Computed values

Q: What does HSE give for O6ScSr2Ta [C2/m, No. 12]?
A: The theoretical least direct gap is 5.09 eV, the theoretical band gap with spin-orbit coupling is 4.97 eV and the theoretical least direct gap with spin-orbit coupling is 5.05 eV.

Task: estimate the r²SCAN result for CaLa [P4/nmm, No. 129].
Answer: elastic constant (C11) 42.0 GPa, elastic constant (C12) 2.4 GPa, elastic constant (C13) 15.6 GPa, elastic constant (C33) 30.0 GPa, elastic constant (C44) 18.8 GPa and elastic constant (C66) 6.3 GPa

Q: What does r²SCAN give for Al7Rh [Fm-3m, No. 225]?
A: The formation energy is -0.25 eV/atom.

Task: estimate the HSE result for CaGe2VO7 [C2].
Answer: theoretical band gap 3.16 eV

Task: estimate the r2SCAN+rVV10 result for PbTe2 [Pa-3, No. 205].
Answer: bulk over shear modulus 5.45, longitudinal sound speed 2.54 km/s, transverse sound speed 0.97 km/s, mean sound speed 1.10 km/s, Debye temperature 98 K and minimum lattice thermal conductivity 0.22 W/(m K)

Q: What does r2SCAN+rVV10 shifted to the HSE06 gap give for Cs5CuP2 [P63/mmc, No. 194]?
A: The refractive index at long wavelengths is 2.56, the electronic permittivity is 6.55, the refractive index at 589 nm is 2.86, the birefringence at long wavelengths is 0.285, the birefringence at 589 nm is 0.412 and the onset of direct absorption at 1 per μm is 1.30 eV.

Q: What does r²SCAN give for Cs3O8S2Tl [P-3m1, No. 164]?
A: The field gradient Vzz (Tl) is 2.04 ×10²¹ V/m², the field gradient's asymmetry (Tl) is 0.00, the field gradient Vzz (S) is -1.30 ×10²¹ V/m², the field gradient's asymmetry (S) is 0.00, the quadrupole coupling size (S) is 2.19 MHz and the highest NQR line (S) is 1.09 MHz.

Task: estimate the r²SCAN result for Rh5SnTi2 [Pbam, No. 55].
Answer: electrons per atom (filled shells, Sn 5p) 2.8 and band centre from the Fermi level (filled shells, Sn 5p) -4.02 eV